{"formula": "zinc-blende InAs", "sg": "F-43m", "case": "Cd on In's site, in the growth that favours it most, with chemical potentials relative to the elements of -0.19 eV for Cd and -0.62 eV for In", "xc": "r²SCAN+rVV10 with HSE06 band edges", "remark": "not checked against measurements", "defect formation energy at the valence band maximum (q = -1) [eV]": 0.75, "defect formation energy at mid-gap [eV]": 0.54}
{"formula": "reaction of Zn(CH3)2 with N2H4 to form Zn(NH2NH)(CH3) and CH4 in the gas phase", "xc": "transition-state theory with Eckart tunneling on ωB97M-V//ωB97X-D3(BJ)", "remark": "this method missed its lab check on rates", "log10 P_rxn (per collision, T = 100 °C, high-pressure limit)": -18.0, "log10 P_rxn (per collision, T = 200 °C, high-pressure limit)": -15.3, "log10 P_rxn (per collision, T = 300 °C, high-pressure limit)": -13.3, "log10 P_rxn (per collision, T = 400 °C, high-pressure limit)": -11.9}
{"formula": "gaseous SeCl2⁺", "case": "doublet, cation of: selenium dichloride", "xc": "ωB97X-D3(BJ)", "harmonic wavenumber of normal mode 1 of 3 in order of increasing frequency [cm-1]": 190, "harmonic wavenumber of normal mode 2 of 3 in order of increasing frequency [cm-1]": 498, "harmonic wavenumber of normal mode 3 of 3 in order of increasing frequency [cm-1]": 510}
{"formula": "InGaZnO4", "sg": "#10", "case": "nearest-neighbor Li_Zn–H_i pair, cation-ordered structure, total magnetic moment 1 μB for q = +1 and 0 μB for q = 0", "xc": "HSE", "remark": "from an extrapolated curve; such barriers missed their lab check, and real ones can be far lower", "nonradiative electron capture barrier in the Marcus approximation, charge state +1 before capture [eV]": 0.87, "ΔEb for hole capture, q = 0 (classical, from potential energy curves along the configuration coordinate) [eV]": 0.15, "Marcus barrier for hole capture in charge state 0 [eV]": 0.17}